| formula | space group | system | theory | remark | result |
|---|---|---|---|---|---|
| reaction Ru(cymene)(chd)* → Ru(cyclo[C(CH(CH2)(CH3))CHCHC(CH3)CHCH])(chd)* + H* on Ru(10-15) | - | chd: 1,3-cyclohexadiene, cymene: p-cymene | harmonic transition-state theory on RPBE//rev-vdW-DF2 | an adsorbate's ring lies on the surface, and has nearly left its metal | base-10 logarithm of the forward reaction rate constant in s⁻¹ at 200 °C 3.0; base-10 logarithm of the forward reaction rate constant in s⁻¹ at 300 °C 4.6; base-10 logarithm of the forward reaction rate constant in s⁻¹ at 400 °C 5.8; log10 of the reverse rate coefficient in s⁻¹ per surface site at 300 °C, for unit coverages of the reacting species 6.6 |
| IGZO | No. 10 | vacancy-hydrogen pair (V(In)–H(i)), with its cations ordered, on the In site with 6 O neighbours at a mean 2.19 Å, net spin 2 μB at charge +2 and 1 μB at charge +1 | HISS | the same atoms are lower as another defect; one vibration describes it poorly; from an extrapolated curve; such values missed their lab check | electron–phonon coupling strength (Huang–Rhys factor) in charge state +2, from the geometry of charge state +1 110 |
| amorphous Ta2O5 with a surface OH density of 4.7 nm⁻² | - | etch step *Ta + *OH + HCl(g) + H2O(g) → *Ta-Cl + H2O(g) + H2O(g) (HCl turning OH into H2O, with H2O as the proton's relay), at a site with one Ta that starts bonded to O at 1.90, O at 1.90, O at 1.90, O at 2.04, O at 2.09 and O at 2.10 Å, 1.27 nm² cell | r²SCAN+rVV10 | one patch of a glass that a learned potential made; the surface is metastable, as it has a lower form | zero-point energy correction to the co-adsorption energy of the two reactant molecules 0.17 eV; ΔZPE of reaction (isolated reactants to isolated products) 0.07 eV |
| In-Ga-Zn oxide (amorphous, 2:3:1 metal atomic ratio) | - | In atom (with a share of the trapped electrons; neighbours O at 2.11, 2.14, 2.16 and 2.24 Å; nearest metal In at 2.75 Å; 4.32 Å from the defect) at interstitial H (charge -1; as a hydroxyl; nearest metals Ga at 2.5 Å, In at 2.7 Å, Ga at 2.9 Å, In at 2.9 Å and Ga at 3.1 Å) | r2SCAN | not checked against measurements; a learned potential made the glass; metals trap two of the electrons, and in HSE06 such forms are almost never as stable as charge +1; without the cell's charged background, about 0.2 eV higher per unit of positive charge; with the core hole its sign may differ | initial-state In 1s binding energy relative to the average for indium in the defect-free film 0.20 eV; initial-state chemical shift of the In 1s XPS binding energy from the same atom's defect-free value 0.05 eV |
| HfF4(100) | - | ligand transfer F* + AlCl3 → Cl* + AlFCl2, which hands Cl to a top Hf atom (originally bonded to 6 F), 1.52 nm² cell | HSE06-D3(BJ)//r²SCAN+rVV10 | not checked against measurements | E_ads before reaction (negative = bound) -1.71 eV; ΔE_rxn (separated reactants → separated products) -0.01 eV; reaction energy from the separated reactants to the adsorbed products, before desorption -1.90 eV; product desorption energy 1.90 eV |
| In-Ga-Zn oxide (amorphous, 3:2:1 metal atomic ratio) | - | O atom (bonded to 3 In and 1 Zn; 3.35 Å from the defect) at an O vacancy (charge +2; the missing O was bonded to 1 Ga and 3 Zn; nearest metals Zn at 2.4 Å, Zn at 2.5 Å, Zn at 2.6 Å, Ga at 2.7 Å and In at 3.1 Å) | HSE06 on r²SCAN geometries | such values missed their lab check; a learned potential made the glass | C_Q (e²qQ/h) of ¹⁷O 2.16 MHz |
| H interstitial at SiO2/polar Al0.25Ga0.75N interfaces | - | 1.0 Å into the amorphous SiO2 from interface 1, the metal face, (0001), of Al0.25Ga0.75N against SiO2, bonded to 1 O at charge +1, bonded to 1 Ga at charge -1 | TASK | one site in one model; a metastable level in HSE06; the H stays a proton, with its electrons on the stack's own atoms; the same calculation in HSE06 missed its lab check | Fermi level position above the Al0.25Ga0.75N VBM where the stable charge state changes between +1 and 0 3.19 eV; Fermi level position above the Al0.25Ga0.75N VBM where the stable charge state changes between 0 and -1 1.19 eV |
| CoI2* → CoI* + I* on Co/Si-terminated CoSi2(110) | - | - | harmonic transition-state theory on r²SCAN+rVV10//rev-vdW-DF2 | the same calculation in rev-vdW-DF2 missed its lab check on barriers; DFT didn't follow the whole path | base-10 logarithm of the forward reaction rate constant in s⁻¹ at 200 °C 13.0; base-10 logarithm of the forward reaction rate constant in s⁻¹ at 300 °C 13.1; base-10 logarithm of the forward reaction rate constant in s⁻¹ at 400 °C 13.1; log10 of the reverse rate coefficient in s⁻¹ per surface site at 300 °C, for unit coverages of the reacting species 1.2 |
| single Ag atom adsorbed at an A-type, square-microfaceted step of Ir(111) | - | - | r²SCAN+rVV10 | this method missed its lab check on metal adatoms | adsorption energy at the step foot, relative to the free atom (negative = bound) -3.751 eV |
| non-crystalline In-Ga oxide of metal composition In:Ga = 2:1 | - | O atom (neighbours Ga at 1.93 Å (which has 5 O), In at 2.13 Å (5 O), In at 2.14 Å (5 O); 2.8 Å from the defect) at an O vacancy (charge 0; the missing O was bonded to 2 In and 1 Ga; nearest metals Ga at 1.7 Å, In at 1.9 Å, In at 2.4 Å, In at 3.0 Å and Ga at 3.1 Å) | LAK with a full core hole on r²SCAN geometries | such values missed their lab check; a learned potential made the glass | O K-edge XAS onset shift vs. the same atom in the defect-free structure -0.28 eV; shift in the center of gravity of the O K-edge absorption relative to the same atom without the defect 0.08 eV |
| amorphous In-Zn oxide (In:Zn = 1:2) | - | O atom (bonded to 1 In and 3 Zn; 3.28 Å from the defect) at an O vacancy (charge +2; the missing O was bonded to 3 Zn; nearest metals Zn at 2.1 Å, Zn at 2.2 Å, Zn at 2.8 Å, Zn at 2.8 Å and Zn at 3.2 Å) | r2SCAN | such values missed their lab check; a learned potential made the glass | C_Q (e²qQ/h) of ¹⁷O 1.51 MHz; EFG tensor asymmetry 0.58 |
| gaseous BMe2(OEt) | - | name: ethoxydimethylborane | G0W0@ωB97X-D3(BJ)//ωB97X-D3(BJ) | - | binding energy of occupied level 7 counted down from the HOMO, degenerate levels counted once 14.2 eV; binding energy of occupied level 8 counted down from the HOMO, degenerate levels counted once 14.4 eV; binding energy of occupied level 9 counted down from the HOMO, degenerate levels counted once 14.7 eV; binding energy of occupied level 10 counted down from the HOMO, degenerate levels counted once 15.0 eV; binding energy of occupied level 11 counted down from the HOMO, degenerate levels counted once 16.4 eV; binding energy of occupied level 12 counted down from the HOMO, degenerate levels counted once 17.6 eV |